DFT results

4H-SiC, pair made of Sc incorporated on the Si sublattice and Be incorporated on the Si sublattice, 4H polytype, charge 0, spin 1/2, on the quasi-cubic site of Si and the quasi-cubic site of Si, about C1 symmetry, nucleus: Si with 3 C at 1.81 to 1.83 Å, 2.93 Å from the atom with the most spin by r²SCAN on HSE06 geometries (remark: the isotropic part lacks core polarization) → isotropic ²⁹Si hyperfine coupling a -15.7 MHz, axial ²⁹Si hyperfine coupling b (A∥ = a + 2b) -6.38 MHz